First-principles data

When P63/mmc AlTi4N3(0001) on P21 HfZrO4(102) [ferroelectric hafnia (210)] is calculated with r²SCAN+rVV10 (remark: this method failed a lab check: work of separation), the separation work is 2.17 J m⁻².

When I222 Ag2BaSnSe4(100) on F-43m ZnS(110) is calculated with r²SCAN+rVV10 with HSE06 band edges, the valence-band edge of Ag$_{2}$BaSnSe$_{4}$ above that of ZnS is 1.80 eV and the conduction-band edge of Ag$_{2}$BaSnSe$_{4}$ above that of ZnS is -0.728 eV.